DFT results

* hydroxylated α-cristobalite SiO<sub>2</sub>(101) (single silanols, 4.9 OH/nm²), band of the O-H stretch of OH bonded to Hf (the highest in wavenumber of 3 such; one mode per cell) at the reacting site before the step Hf-O-H* + Hf(NMe2)4 → Hf-O-Hf(NMe2)3* + HNMe2 (earlier: HfCl4 binds at O-H and loses Cl as HCl, then H2O replaces the grafted group's Cl with OH, releasing HCl (three times)), 1.6 nm² surface cell: rev-vdW-DF2 (remark: not checked against measurements) infrared intensity (per cell, field normal to the surface) 100 km/mol